Computed values

rhombohedral yttrium bismuth telluride YBiTe3 in R-3m, rhombohedral, temperature: 600, bands: hse06, carriers: holes, doping: 19; r2SCAN's bands fitted to HSE06's (with spin-orbit coupling); electronic band gap used (HSE06 hybrid functional, spin-orbit effects included): 0.36 eV
monoclinic zinc diarsenide; r2SCAN's bands fitted to HSE06's (with spin-orbit coupling); electronic band gap used (HSE06 hybrid functional, spin-orbit effects included): 0.91 eV